Computed values

Within rev-vdW-DF2, a 5-layer stack of BN in Ab Bc Ca Bc Cb stacking (sites labeled bottom to top, uppercase for anions and lowercase for cations) (remark: not checked against measurements) is found to have a ⟨φ⟩_2 − ⟨φ⟩_1 (layer averages of the electrostatic potential at the atoms, numbered from the lowest layer) of 163.1 mV, a ⟨φ⟩_3 − ⟨φ⟩_2 (layer averages of the electrostatic potential at the atoms, numbered from the lowest layer) of 137.0 mV, a ⟨φ⟩_4 − ⟨φ⟩_3 (layer averages of the electrostatic potential at the atoms, numbered from the lowest layer) of -133.9 mV and a ⟨φ⟩_5 − ⟨φ⟩_4 (layer averages of the electrostatic potential at the atoms, numbered from the lowest layer) of -30.8 mV. Within LDA, a 5-layer stack of WSe2 in AbA BcB CaC BcB CaC stacking (sites labeled bottom to top, uppercase for anions and lowercase for cations) (remark: not checked against measurements) is found to have a ⟨φ⟩_2 − ⟨φ⟩_1 (layer averages of the electrostatic potential at the atoms, numbered from the lowest layer) of -52.3 mV, a ⟨φ⟩_3 − ⟨φ⟩_2 (layer averages of the electrostatic potential at the atoms, numbered from the lowest layer) of -63.2 mV, a ⟨φ⟩_4 − ⟨φ⟩_3 (layer averages of the electrostatic potential at the atoms, numbered from the lowest layer) of 60.9 mV and a ⟨φ⟩_5 − ⟨φ⟩_4 (layer averages of the electrostatic potential at the atoms, numbered from the lowest layer) of -76.1 mV. Within r2SCAN+rVV10, a 5-layer stack of WS2 in AbA CaC BcB AbA BaB stacking (sites lettered from the bottom, anions in capitals) (remark: not checked against measurements) is found to have a ⟨φ⟩_2 − ⟨φ⟩_1 (layer averages of the electrostatic potential at the atoms, numbered from the lowest layer) of 61.0 mV, a number of electrons transferred per unit area from layer 1 to layer 2 above it of -1.72 ×10¹² cm⁻², a ⟨φ⟩_3 − ⟨φ⟩_2 (layer averages of the electrostatic potential at the atoms, numbered from the lowest layer) of 55.6 mV, a number of electrons transferred per unit area from layer 2 to layer 3 above it of -1.70 ×10¹² cm⁻², a ⟨φ⟩_4 − ⟨φ⟩_3 (layer averages of the electrostatic potential at the atoms, numbered from the lowest layer) of 54.5 mV and a number of electrons transferred per unit area from layer 3 to layer 4 above it of -1.68 ×10¹² cm⁻². a 3-layer stack of MoSe2 in AbA BcB AbA stacking (sites lettered from the bottom, anions in capitals) was studied in r2SCAN+rVV10 (remark: not checked against measurements), where its ⟨φ⟩_2 − ⟨φ⟩_1 (layer averages of the electrostatic potential at the atoms, numbered from the lowest layer) equals -38.8 mV, its number of electrons transferred per unit area from layer 1 to layer 2 above it equals 1.43 ×10¹² cm⁻², its ⟨φ⟩_3 − ⟨φ⟩_2 (layer averages of the electrostatic potential at the atoms, numbered from the lowest layer) equals 38.8 mV and its number of electrons transferred per unit area from layer 2 to layer 3 above it equals -1.43 ×10¹² cm⁻². a 3-layer stack of InSe in AbbA CaaC AccA stacking (sites labeled bottom to top, uppercase for anions and lowercase for cations) was studied in rev-vdW-DF2 (remark: not checked against measurements), where its ⟨φ⟩_2 − ⟨φ⟩_1 (layer averages of the electrostatic potential at the atoms, numbered from the lowest layer) equals 26.1 mV and its ⟨φ⟩_3 − ⟨φ⟩_2 (layer averages of the electrostatic potential at the atoms, numbered from the lowest layer) equals -20.1 mV. Within HSE06 on r2SCAN+rVV10 geometries, a 3-layer stack of MoS2 in AbA BcB AbA stacking (sites lettered from the bottom, anions in capitals) (remark: not checked against measurements) is found to have a ⟨φ⟩_2 − ⟨φ⟩_1 (layer averages of the electrostatic potential at the atoms, numbered from the lowest layer) of -42.6 mV and a ⟨φ⟩_3 − ⟨φ⟩_2 (layer averages of the electrostatic potential at the atoms, numbered from the lowest layer) of 42.6 mV. Within rev-vdW-DF2 with spin-orbit coupling, a 5-layer stack of GaS in AbbA CaaC AbbA CaaC AbbA stacking (sites lettered from the bottom, anions in capitals) (remark: not checked against measurements) is found to have a ⟨φ⟩_2 − ⟨φ⟩_1 (layer averages of the electrostatic potential at the atoms, numbered from the lowest layer) of 22.6 mV, a ⟨φ⟩_3 − ⟨φ⟩_2 (layer averages of the electrostatic potential at the atoms, numbered from the lowest layer) of -16.1 mV, a ⟨φ⟩_4 − ⟨φ⟩_3 (layer averages of the electrostatic potential at the atoms, numbered from the lowest layer) of 16.1 mV and a ⟨φ⟩_5 − ⟨φ⟩_4 (layer averages of the electrostatic potential at the atoms, numbered from the lowest layer) of -22.6 mV. Within rev-vdW-DF2 with spin-orbit coupling, a 4-layer stack of MoSi2N4 in AbBcBbA BcCaCcB CaAbAaC AbBcBbA stacking (sites labeled bottom to top, uppercase for anions and lowercase for cations) (remark: not checked against measurements) is found to have a ⟨φ⟩_2 − ⟨φ⟩_1 (layer averages of the electrostatic potential at the atoms, numbered from the lowest layer) of 137.2 mV, a ⟨φ⟩_3 − ⟨φ⟩_2 (layer averages of the electrostatic potential at the atoms, numbered from the lowest layer) of 137.4 mV and a ⟨φ⟩_4 − ⟨φ⟩_3 (layer averages of the electrostatic potential at the atoms, numbered from the lowest layer) of 132.9 mV. Within r2SCAN+rVV10, a 4-layer stack of H-MoTe2 in AbA BcB CbC BaB stacking (sites labeled bottom to top, uppercase for anions and lowercase for cations) (remark: not checked against measurements) is found to have a ⟨φ⟩_2 − ⟨φ⟩_1 (layer averages of the electrostatic potential at the atoms, numbered from the lowest layer) of -43.2 mV, a number of electrons transferred per unit area from layer 1 to layer 2 above it of 1.44 ×10¹² cm⁻², a ⟨φ⟩_3 − ⟨φ⟩_2 (layer averages of the electrostatic potential at the atoms, numbered from the lowest layer) of -2.5 mV, a number of electrons transferred per unit area from layer 2 to layer 3 above it of 0.01 ×10¹² cm⁻², a ⟨φ⟩_4 − ⟨φ⟩_3 (layer averages of the electrostatic potential at the atoms, numbered from the lowest layer) of -56.2 mV and a number of electrons transferred per unit area from layer 3 to layer 4 above it of 1.65 ×10¹² cm⁻². a 4-layer stack of WSi2N4 in AbBcBbA BcCaCcB AbBcBbA BcCaCcB stacking (sites labeled bottom to top, uppercase for anions and lowercase for cations) was studied in HSE06 on r2SCAN+rVV10 geometries (remark: not checked against measurements), where its ⟨φ⟩_2 − ⟨φ⟩_1 (layer averages of the electrostatic potential at the atoms, numbered from the lowest layer) equals 127.7 mV, its ⟨φ⟩_3 − ⟨φ⟩_2 (layer averages of the electrostatic potential at the atoms, numbered from the lowest layer) equals -123.4 mV and its ⟨φ⟩_4 − ⟨φ⟩_3 (layer averages of the electrostatic potential at the atoms, numbered from the lowest layer) equals 120.1 mV.